compound, system, theory, remark, substitution energy [eV]
Heusler TiCu2Al, "Pd atom occupying a Cu lattice site, 1 in 16", DFT-LDA, doubtful: it includes the strain energy of another functional's geometry, -1.1